Computed values

According to HSE, Sc4SbTe4 (space group C2/m) has a theoretical band gap of 0.00 eV.
According to r²SCAN, IrCu$_2$ (space group P-3m1) has a density of states within about 0.2 eV of the Fermi level of 0.680 states/eV per atom, a mean Fermi velocity of 4.310 10⁵ m/s, a Drude plasma energy (mean over directions) of 6.766 eV, a Drude plasma energy (in the basal plane) of 7.062 eV, a Drude plasma energy (along c) of 6.132 eV and a resistivity times mean free path, ρλ (mean over directions) of 7.865 10⁻¹⁶ Ω m².
At the GGA-PBEsol level, NbZr$_4$Zn$_3$ (space group P4/mmm) shows an elastic constant C33 of 138.4 GPa, an elastic constant C44 of 64.80 GPa, a Poisson's ratio (Hill average) of 0.339, a longitudinal speed of sound in a polycrystal of 4.836 km/s, a transverse speed of sound in a polycrystal of 2.386 km/s and an elastic Debye temperature of 302.3 K.
At the r²SCAN level, AgSF$_6$ (space group Fm-3m) (remark: without LO-TO splitting) shows a highest zone-center phonon frequency of 550 cm⁻¹.
According to HLE17, BaSbO$_3$ (space group C2/m) (remark: doubtful) has a mean electron effective mass of 0.29 electron masses.
At the vdW-DF-cx level, CaAuSi (space group P4/nmm) shows a volume of 21.2 Å³ per atom.
According to r²SCAN, NiAgAl (space group Cmcm) (remark: doubtful: it relaxed to a cell whose proportions differ from the given one's by over 8%) has a formation energy of -0.26 eV per atom.
At the DFT-LDA level, CaAgTeCl (space group R-3m) shows a lowest optical phonon at the zone centre (negative if imaginary) of 35.63 cm⁻¹.
According to DFT-LDA, ZnAl$_2$TiO$_6$ (space group R3) (remark: doubtful) has a mean electron effective mass of 2.79 electron masses.
According to HSE, MgZn$_2$P$_2$ (space group P-3m1) has a formation energy of -0.47 eV per atom.
At the GGA-PBEsol level, BaCu$_2$HfS$_4$ (space group I222) (+2.4% axial strain in the [100] direction) (remark: without LO-TO splitting) shows a highest zone-center phonon frequency of 357 cm⁻¹.
According to r²SCAN, Ca$_6$HfO$_8$ (space group Fm-3m) has a formation energy of -3.35 eV per atom.